First-principles data

cryolite-type sodium hexafluoromanganate(III); r²SCAN+U; first-neighbor distance r(Mn–F): 1.86 angstrom; first-neighbor distance r(Na–F): 2.23 angstrom
europium thioaluminate (space group Cccm, #66); r2SCAN; first-neighbor distance r(Al–S): 2.24 angstrom; first-neighbor distance r(Eu–S): 3.09 angstrom
Sc2GeSe (space group R-3m, #166); r2SCAN; first-neighbor distance r(Sc–Ge): 2.70 angstrom; first-neighbor distance r(Sc–Se): 2.81 angstrom
W2NaRb3O8 (space group P-3m1, #164); r2SCAN; first-neighbor distance r(W–O): 1.77 angstrom; first-neighbor distance r(Na–O): 2.44 angstrom; first-neighbor distance r(Rb–O): 2.69 angstrom